Computed values

r2SCAN meta-GGA predicts that tetragonal Y₄Ga₂C (#139) has a ρλ along the worst axis of 527 ×10⁻¹⁶ Ω m².